Al8N2AsP3Sb2 (C2); LDA; directionally averaged hole effective mass (harmonic mean): 0.799 m0
MgZnS2 (P3m1); PET-MAD-S 1.6 (machine-learned potential) (remark: without LO-TO splitting); highest phonon wavenumber at q = 0 (without LO–TO splitting): 363 cm^-1
TaSrO2 (C2/m, monoclinic), at the lattice parameters of CaTaO2; HSE06; calculated bandgap energy: 0.00 eV
AlPdMg2 (P4/mmm, tetragonal); r2SCAN; average volume per atom: 16.8 Å3/atom
LiNbWO6 (P-421m); PBEsol; calculated E_g^dir: 2.498 eV
La2RbTlO4 (P-6m2, hexagonal); MACE-MPA-0 (machine-learned potential); lowest zone-center optical phonon frequency (negative if imaginary): 19.51 cm^-1
HgLi2SiSTe3 (Cm, monoclinic); PBEsol; directionally averaged hole effective mass (harmonic mean): 0.725 m0; Voigt–Reuss–Hill shear modulus: 11.99 GPa; Young's modulus E in the Hill approximation: 31.84 GPa; Poisson's ratio from the Hill-averaged bulk and shear moduli: 0.328; polycrystalline longitudinal elastic wave velocity v_l: 3.042 km s⁻¹
SnGe11 (C222), -0.5% biaxial strain in the (010) plane; r2SCAN; average volume per atom: 23.6 Å3/atom
Cd2Hf3O8 (C2/m); r2SCAN; average volume per atom: 13.9 Å3/atom
Cu4Zn2Ni (R3m, rhombohedral); HSE06 (remark: doubtful: it includes the strain energy of another functional's geometry); formation energy from the elements: 0.02 eV per atom
Nb2Ta2SiC2 (R3m, rhombohedral), ordered, space group R3m, 29% unlike pairs; r2SCAN; average volume per atom: 14.0 Å3/atom
InNiCuMg (F-43m, cubic); PBEsol; formation energy from the elements: -0.16 eV per atom